Simulation summary

| Compound | Case | Functional | Remark | Ir 4f7/2 BE (vs. E_F, one-point calibration to experiment) [eV] | XPS chemical shift of Ir 4f7/2 from the substrate component [eV] |
|---|---|---|---|---|---|
| 0.25 ML O(fcc)/Ir(111)-(2×2) | surface Ir atom (bonded to 9 Ir, and to O of the adsorbate; 1.2 Å below the adsorbate-free surface's top heavy atom) beside intact adsorbed Mo(CO)6, areal coverage of 0.98 per square nanometer | PBEsol ΔSCF on r2SCAN+rVV10 geometries | its lab check passed, but had no case like this; partly dissociated, with a bond stretched by over 18%; at best metastable, as a reacted form is lower; a bond of the surface opens | 60.41 | -0.40 |